First-principles data

compound  symmetry  system  functional  remark  result
monoclinic Hg<sub>2</sub>SnGeAs<sub>2</sub>P<sub>2</sub>  No. 5  -  DFT (r2SCAN)  -  average volume per atom 25.4 Å3/atom
2H-BaNiO3  P63/mmc  Pd substituting for Ni, 1 in 6  hybrid DFT (HSE06)  doubtful: it includes the strain energy of another functional's geometry  substitution energy 1.49 eV
LaCu2Sb2Se2O4  I4/mmm  -  DFT (r2SCAN)  -  mean density of states in a window of roughly ±0.4 eV centred on E<sub>F</sub> 0.264 states/eV per atom
Sr2Zn3Ga4Si  P-4m2  neutral Ga vacancy (site 3 of 3), 30-atom cell, from the pure elements  hybrid DFT (HSE06)  doubtful: it includes the strain energy of another functional's geometry  formation energy 0.96 eV
Ag2CuAl4  R3m  Sn substituting for Al (next to 3 Ag, 6 Al and 3 Cu), 1 in 16  SOGGA  doubtful: it includes the strain energy of another functional's geometry  substitution energy 0.42 eV
monoclinic HfVO<sub>4</sub>  No. 13  neutral hafnium-on-vanadium antisite defect, 24-atom cell, from the pure elements  DFT (PBEsol)  -  formation energy -2.61 eV
YPdBC  P4/nmm  (100) surface, 7.4 Å film  hybrid DFT (HSE06)  doubtful  vacuum work function 3.22 eV
In6AlP7  R3m  -  PET-MAD-S 1.6 (machine-learned potential)  -  incompressibility 66 GPa
Co6Ni3Cu  Amm2  (110) surface, 7.6 Å film  HSEsol  doubtful: the run may have ended in a false, metastable or unconverged electronic or spin state  mean density of states in a window of roughly ±0.2 eV centred on E<sub>F</sub> 0.179 states/eV per atom; spin polarization near the Fermi level -13.51 %; largest local spin magnetic moment μ<sub>spin</sub> 2.288 Bohr magnetons
trigonal Ti<sub>2</sub>AgAl<sub>3</sub>  No. 156  neutral aluminum-on-silver antisite defect, 24-atom cell  AM05  -  mean density of states in a window of roughly ±0.4 eV centred on E<sub>F</sub> 0.716 states/eV per atom
orthorhombic Sc<sub>7</sub>Ge<sub>2</sub>Te<sub>2</sub>  No. 44  neutral tellurium vacancy (7-fold site), 33-atom cell  DFT (r2SCAN)  -  mean density of states in a window of roughly ±0.4 eV centred on E<sub>F</sub> 0.920 states/eV per atom
monoclinic SnGeSb<sub>4</sub>Te<sub>8</sub>  No. 6  neutral tellurium-on-antimony antisite defect (site 2 of 4), 28-atom cell, from the pure elements  MACE-MPA-0+D3(BJ) (machine-learned potential)  -  formation energy 0.57 eV
(10-10) hexagonal Ca<sub>3</sub>PdIn<sub>3</sub>Sn<sub>2</sub> surface  No. 189  13.1 Å film  r2SCAN+D3(BJ)-ATM  -  vacuum work function 3.46 eV
TiCr6P4  P-6m2  -  hybrid DFT (HSE06)  -  mean density of states in a window of roughly ±0.4 eV centred on E<sub>F</sub> 0.553 states/eV per atom
(101) tetragonal YAg<sub>8</sub> surface  No. 139  7.6 Å film  DFT (LDA)  doubtful  mean density of states in a window of roughly ±0.2 eV centred on E<sub>F</sub> 0.500 states/eV per atom
(110) cubic RbKNaSb surface  No. 216  8.6 Å film  MS2  doubtful: it includes the strain energy of another functional's geometry  E<sub>surf</sub> 0.28 J/m2
orthorhombic ytterbium(II) bromide (YbBr<sub>2</sub>)  No. 58  (010) facet, 16.9 Å film  TASK  4f levels left out  VBM depth below vacuum 7.96 eV
hexagonal W<sub>2</sub>SeTe<sub>3</sub>  No. 187  vanadium atom occupying a tungsten lattice site (site 1 of 3), 1 in 12  DFT (r2SCAN)  doubtful  total magnetization of the cell 0.385 Bohr magnetons; largest local spin magnetic moment μ<sub>spin</sub> 0.639 Bohr magnetons
orthorhombic CuGeO3  Pmma  Ag substituting for Ge, 1 in 8  rVV10  not the ground state  total magnetization of the cell 5 Bohr magnetons; largest local spin magnetic moment μ<sub>spin</sub> 0.607 Bohr magnetons
rhombohedral Ag<sub>12</sub>In<sub>6</sub>Sn  No. 148  neutral indium vacancy, 38-atom cell  optB88-vdW  -  mean density of states in a window of roughly ±0.4 eV centred on E<sub>F</sub> 0.344 states/eV per atom
(110) cubic TiVMoCo surface  No. 216  10.5 Å film  DFT (PBEsol)  -  vacuum work function 4.63 eV
alpha-gallium oxide  -  beryllium atom occupying a gallium lattice site, 1 in 16  DFT (r2SCAN)  -  total magnetization of the cell 1 Bohr magnetons; largest local spin magnetic moment μ<sub>spin</sub> 0.197 Bohr magnetons
tetragonal PtSe  No. 84  neutral platinum vacancy (site 1 of 3), 32-atom cell  DFT (r2SCAN)  -  average outward breathing displacement of the defect's nearest neighbours -0.070 angstrom; largest host-atom relaxation distance 0.072 angstrom
(001) monoclinic RuZnO<sub>4</sub> surface  No. 13  5.0 Å film  SevenNet-0 (machine-learned potential)  -  E<sub>surf</sub> 0.55 J/m2